DFT results

HSE06 gives a Ta interstitial defect in hexagonal lanthanum sesquioxide (P-3m1, trigonal) (most stable configuration on the diffusion path) (remark: a rival form or path lies close; not checked against measurements) a relaxation volume (charge +2, Fermi level at the valence band top) of 17.2 Å³ and a relaxation volume (charge +2, Fermi level at the conduction band bottom) of 18.9 Å³.
DD-r2SCAN predicts that Ca on Ga's site next to Si on Ga's site in wurtzite GaN (P63mc) (in its lowest form at each charge) (remark: not checked against measurements) has a relaxation volume (charge 0) of 5.4 Å³, a slope of the formation energy with tensile biaxial strain in the (001) plane (charge 0) of -165 meV/%, a slope of the formation energy with tensile strain under uniaxial stress along [100] (charge 0, minimum over orientations) of -83 meV/% and a slope of the formation energy with tensile strain under uniaxial stress along [100] (charge 0, maximum over orientations) of -41 meV/%.
r2SCAN predicts that a vacancy on the Ga sublattice adjacent to a Zr-on-Ga substitution in monoclinic gallium sesquioxide (global-minimum configuration found for each charge state) (remark: not checked against measurements) has a relaxation volume (charge -2, Fermi level at the valence band top) of 9.6 Å³, a relaxation volume (charge -2, Fermi level at the conduction band bottom) of -4.9 Å³, a slope of the formation energy with tensile biaxial strain in the (001) plane (charge -2, Fermi level at the valence band top) of -72 meV/% and a slope of the formation energy with tensile strain under uniaxial stress along [100] (charge -2, Fermi level at the valence band top) of -87 meV/%.
r2SCAN gives a Cu interstitial defect adjacent to a Ca-on-Al substitution in α-aluminum(III) oxide (global-minimum configuration found for each charge state) (remark: not checked against measurements) a relaxation volume (charge +2, Fermi level at the valence band top) of 25.3 Å³ and a relaxation volume (charge +2, Fermi level at the conduction band bottom) of 41.2 Å³.
HSE06 predicts that Ga on In's site in bixbyite In2O3 (Ia-3) (in its lowest form at each charge) (remark: not checked against measurements) has a relaxation volume (charge +1, Fermi level at the valence band top) of -6.3 Å³ and a relaxation volume (charge +1, Fermi level at the conduction band bottom) of -0.3 Å³.
DD-r2SCAN predicts that Se on As's site next to Si on As's site in zinc-blende GaAs (F-43m) (in its lowest form at each charge) has a relaxation volume (charge 0) of 2.3 Å³, a slope of the formation energy with tensile biaxial strain in the (001) plane (charge 0, minimum over orientations) of -14 meV/%, a slope of the formation energy with tensile biaxial strain in the (001) plane (charge 0, maximum over orientations) of -9 meV/%, a slope of the formation energy with tensile strain under uniaxial stress along [110] (charge 0, minimum over orientations) of -7 meV/% and a slope of the formation energy with tensile strain under uniaxial stress along [110] (charge 0, maximum over orientations) of -5 meV/%.
DD-r2SCAN gives a vacancy on the N sublattice adjacent to a Si-on-B substitution in c-boron nitride (global-minimum configuration found for each charge state) (remark: not checked against measurements) a relaxation volume (charge +1, Fermi level at the valence band top) of 3.7 Å³, a relaxation volume (charge +1, Fermi level at the conduction band bottom) of 4.3 Å³, a slope of the formation energy with tensile biaxial strain in the (001) plane (charge +1, Fermi level at the valence band top, minimum over orientations) of -214 meV/%, a slope of the formation energy with tensile biaxial strain in the (001) plane (charge +1, Fermi level at the valence band top, maximum over orientations) of -118 meV/%, a slope of the formation energy with tensile strain under uniaxial stress along [110] (charge +1, Fermi level at the valence band top, minimum over orientations) of -187 meV/% and a slope of the formation energy with tensile strain under uniaxial stress along [110] (charge +1, Fermi level at the valence band top, maximum over orientations) of 19 meV/%.
r2SCAN predicts that Ag on Zn's site next to interstitial Zn in wurtzite ZnO (P63mc) (in its lowest form at each charge) (remark: not checked against measurements) has a relaxation volume (charge +1, Fermi level at the valence band top) of 19.0 Å³, a relaxation volume (charge +1, Fermi level at the conduction band bottom) of 20.6 Å³, a slope of the formation energy with tensile biaxial strain in the (001) plane (charge +1, Fermi level at the valence band top) of -151 meV/%, a slope of the formation energy with tensile strain under uniaxial stress along [100] (charge +1, Fermi level at the valence band top, minimum over orientations) of -42 meV/% and a slope of the formation energy with tensile strain under uniaxial stress along [100] (charge +1, Fermi level at the valence band top, maximum over orientations) of -36 meV/%.
r2SCAN predicts that Re on In's site in zinc-blende InP (F-43m) (in its lowest form at each charge) has a relaxation volume (charge +2, Fermi level at the valence band top) of -6.8 Å³, a relaxation volume (charge +2, Fermi level at the conduction band bottom) of 20.6 Å³, a slope of the formation energy with tensile biaxial strain in the (001) plane (charge +2, Fermi level at the valence band top) of 26 meV/% and a slope of the formation energy with tensile strain under uniaxial stress along [110] (charge +2, Fermi level at the valence band top) of 13 meV/%.
HSE06 gives a W interstitial defect in orthorhombic Si2N2O (disilicon dinitride oxide) (Cmc2_1, orthorhombic) (most stable configuration on the diffusion path) (remark: not checked against measurements) a relaxation volume (charge +2, Fermi level at the valence band top) of -2.1 Å³ and a relaxation volume (charge +2, Fermi level at the conduction band bottom) of 16.4 Å³.
r2SCAN predicts that a Mg-on-Si substitution adjacent to a Be-on-Si substitution in 4H-carborundum (P6_3mc, hexagonal) (global-minimum configuration found for each charge state) (remark: the spin is unsure; not checked against measurements) has a relaxation volume (charge -2, Fermi level at the valence band top) of 6.3 Å³, a relaxation volume (charge -2, Fermi level at the conduction band bottom) of 5.6 Å³, a slope of the formation energy with tensile biaxial strain in the (001) plane (charge -2, Fermi level at the valence band top) of -35 meV/%, a slope of the formation energy with tensile strain under uniaxial stress along [100] (charge -2, Fermi level at the valence band top, minimum over orientations) of -74 meV/% and a slope of the formation energy with tensile strain under uniaxial stress along [100] (charge -2, Fermi level at the valence band top, maximum over orientations) of 84 meV/%.
r2SCAN gives Sc on Al's site in zinc-blende AlAs (F-43m) (in its lowest form at each charge) (remark: not checked against measurements) a relaxation volume (charge 0) of 10.7 Å³, a slope of the formation energy with tensile biaxial strain in the (001) plane (charge 0) of -53 meV/% and a slope of the formation energy with tensile strain under uniaxial stress along [110] (charge 0) of -26 meV/%.